DFT results

DFT (r2SCAN) gives Zn<sub>6</sub>Au<sub>2</sub>Ag (C2/m, no. 12) (remark: elastically unstable) an elastic tensor component C<sub>11</sub> of 172 GPa, an elastic tensor component C<sub>12</sub> of 95.7 GPa, an elastic tensor component C<sub>13</sub> of 74.2 GPa, an elastic tensor component C<sub>22</sub> of 135 GPa, an elastic tensor component C<sub>23</sub> of 84.3 GPa and an elastic tensor component C<sub>33</sub> of 184 GPa.
r2SCAN+rVV10 predicts that Ba2SbSe3 (Immm) has an optical dielectric constant (real part, 633 nm) of 4.0 and an imaginary permittivity ε″ at 633 nm of 2.4.